- TaNb2C2 [R-3m, rhombohedral]: PET-OMat-S (machine-learned potential) elastic constant C44 101.5 GPa, Poisson's ratio (Hill average) 0.290, longitudinal speed of sound in a polycrystal 6.355 km/s, transverse speed of sound in a polycrystal 3.458 km/s, elastic Debye temperature 487.7 K